Computed values

[HSE06 (relaxed in HSE06) + transition-state theory with r2SCAN prefactors] an O vacancy in amorphous In-Ga-Zn oxide (In:Ga:Zn = 1:4:1), 174-atom sample no. 4 (remark: a learned potential made the glass; not checked against measurements): lg(D_0 / cm² s⁻¹), charge state +2, Arrhenius fit over 100–400 °C = -1.1